Computed values

Q: What does TPSS give for WCo [Pm-3m] (remark: not the ground state)?
A: The density of states within about 0.2 eV of the Fermi level is 1.264 states/eV per atom, the mean Fermi velocity is 3.436 10⁵ m/s, the spin polarisation near the Fermi level is -21.19 % and the largest spin moment on one atom is 1.541 μB.

Task: estimate the BEEF-vdW result for rhombohedral PtRaCl6 [R-3m].
Answer: bulk modulus 17 GPa

Q: What does HSE06 hybrid DFT give for trigonal TlSrO6Br [P312] (cell parameters taken from SrTlO6I)?
A: The bulk modulus is 67 GPa.

Q: What does r2SCAN meta-GGA give for tetragonal Al3Cr4 [I4/mmm] (-1.6% (001) biaxial strain) (remark: doubtful)?
A: The strain normal to the (001) plane is 1.260 %.

Task: estimate the SG4 result for orthorhombic WVB4 [Pmma].
Answer: density of states within about 0.4 eV of the Fermi level 0.450 states/eV per atom

Q: What does G0W0+BSE give for orthorhombic VTlF8 [Amm2] (uniaxial strain ε = -1% along [001])?
A: The binding energy of the lowest direct exciton is 2.440 eV and the energy of the lowest bright exciton is 3.607 eV.

Task: estimate the r2SCAN+D3(BJ) result for monoclinic Sn2HfS6 [C2/m].
Answer: volume 22.9 Å³/atom

Q: What does DFT (PBEsol) give for CdO [Fm-3m]?
A: The elastic constant C44 is 46.26 GPa, the Poisson's ratio (Hill average) is 0.351, the longitudinal speed of sound in a polycrystal is 5.063 km/s, the transverse speed of sound in a polycrystal is 2.426 km/s and the elastic Debye temperature is 345.4 K.
Measurements on it find a Debye temperature of 415 K (cubic).

Task: estimate the HSE06 hybrid DFT result for tetragonal Nb5Si3 [I4/mcm] ((110) biaxial strain, ε∥ = -3.6%, ε⊥ = 0).
Answer: computed band gap 0.00 eV
Experiment gives unstrained Nb5Si3 (I4/mcm) a band gap of 0 eV (metallic, no gap).

Q: What does PET-OMat-S (machine-learned potential) give for orthorhombic Co2Ir3 [Cmmm]?
A: The energy of formation is 0.06 eV/atom.

Task: estimate the rev-vdW-DF2 result for orthorhombic SiBr3At [Pmn21].
Answer: volume 37.1 Å³/atom

Q: What does r2SCAN meta-GGA give for orthorhombic Ti2Si [Cmcm]?
A: The energy of formation is -0.55 eV/atom.